Simulation summary

formula, symmetry, case, method, density of states N(E) averaged over approximately EF ± 0.4 eV [states/eV per atom]
VPt3, "P2_1/m, No. 11", -, r2SCAN+rVV10, 0.816
MgSc2Ni, "P4/mmm, No. 123", "neutral H interstitial, 32 atoms per supercell", r2SCAN+rVV10, 0.667
δ′-dititanium nitride, -, -, vdW-DF2, 0.542
MgRh2PdB, "P4/mmm, No. 123", "neutral Pd antisite on the Rh site, 30 atoms per supercell", r2SCAN+SOC, 0.681
Ti6O, C2/m, "Bi substituting for Ti, 1 in 24", r2SCAN+rVV10, 0.881
TaNi7, "P-6m2, No. 187", -, optB88-vdW, 1.407
Ga4AlN4P, "Imm2, No. 44", "neutral P monovacancy, 50 atoms per supercell", r2SCAN+D3(BJ)+SOC, 0.099
Ag5Cu3, "P-4m2, No. 115", "neutral Ag monovacancy (site 3 of 4), 32 atoms per supercell", GGA-PBEsol, 0.291